DFT results

r²SCAN+rVV10 predicts that the reaction PH2* + H* → PH* + H2(g) (elimination from an adsorbed fragment; the group's H leaves with the other site's H, and its P atom bonds to that site) at neighbouring atoms of two dimers in one row (Ge-PH2 and Ge-H) on H-terminated Si(001)-(2×1) except at the reaction site (2.36 nm² cell) has a change in activation barrier due to zero-point energy of -0.13 eV and a change in zero-point energy on reaction to the separated products of -0.15 eV. r²SCAN+rVV10 gives the etch step (*O)2SiF(OH) + HF(g) → (*O)2SiF2 + H2O(g) (HF replacing OH) on amorphous SiO2 with 4.1 OH per nm² (at a site where one Si atom starts bonded to F at 1.59, O at 1.59, O at 1.61, O at 1.63 Å, 1.45 nm² cell) (remark: one patch of a glass that a learned potential made; one site of one small amorphous model; the reference surface relaxed to a lower form; the surface is metastable, as it has a lower form) a ZPE correction to Ea (from the adsorbed state) of -0.07 eV, a ΔZPE‡ (separated reactants → TS) of 0.01 eV, a change in zero-point energy on adsorption, before reaction of 0.07 eV and a change in zero-point energy from the separated reactants to the separated products of 0.01 eV.